Calculated properties

[transition-state theory on optB88-vdW//r2SCAN+rVV10] methylated amorphous SiO₂ with 2.8 Si-CH₃/nm² and 1.4 OH/nm² (model of SiOCH), reaction [C4H11O3Si]* + Ru(tmm)(CO)3 → [C4H11O3Si]Ru(tmm)(CO)2* + CO (Ru(tmm)(CO)3 = tricarbonyl(trimethylenemethane)ruthenium) at a full inhibitor layer of butyltrihydroxysilane (bound by Si(nBu)(OH)3 → SiC4H11O3* + H*; 2.8 per nm²), less one molecule per cell,, 1.45 nm² cell, gas at 10 Pa (remark: not checked against measurements; an unconfirmed saddle; one patch of a glass that a learned potential made; the slab may have a lower form; with estimated vibrations): log10 of the site-normalised net rate (s⁻¹) at 150 °C, parallel reactions not considered = -13.0, log10 of the site-normalised net rate (s⁻¹) at 250 °C, parallel reactions not considered = -10.7, log10 of the site-normalised net rate (s⁻¹) at 350 °C, parallel reactions not considered = -9.0